Simulation summary

formula & space group & method & remark & result \\
\hline
Sr4Ca4Mn7TiO24 & Cm & r2SCAN meta-GGA & - & mean field temperature 160 K; Curie Weiss temperature -252 K \\
ZnCo$_3$Zr$_2$ & R-3m & r2SCAN meta-GGA & - & mean field temperature 939 K; Curie Weiss temperature 936 K \\
Tc$_2$O$_3$F$_2$ & P-1 & r2SCAN meta-GGA & The state that began with all its spins parallel has moments of quite other sizes, and lies 126 meV per spin above this order in r2SCAN, which is far less than in the model. So its spins don't follow the model, and none of these values can be relied on & mean field temperature 953 K; magnon bandwidth 228 meV; fastest magnon speed 41 km/s \\
Fe$_2$P$_2$O$_7$ & P-1 & r2SCAN+U & - & mean field temperature 21 K \\
FeSrBaO$_4$ & Cmcm & r2SCAN meta-GGA & - & mean field temperature 748 K; Curie Weiss temperature 746 K \\
GaMnY$_3$S$_7$ & P6$_3$ & r2SCAN meta-GGA & - & mean field temperature 351 K; magnon bandwidth 36 meV; fastest magnon speed 17 km/s; slowest magnon speed 0.95 km/s \\
Ga3V8Mo4S24 & P1 & r2SCAN meta-GGA & - & mean field temperature 789 K; Curie Weiss temperature 365 K \\
SnGa$_2$Sc$_5$ & I4/mcm & r2SCAN meta-GGA & - & mean field temperature 33 K \\
V$_2$Y$_2$O$_7$ & P-1 & r2SCAN meta-GGA & - & mean field temperature 316 K; Curie Weiss temperature 89 K; magnon bandwidth 846 meV; spin wave stiffness 31 meV Å²; exchange stiffness 0.16 pJ/m \\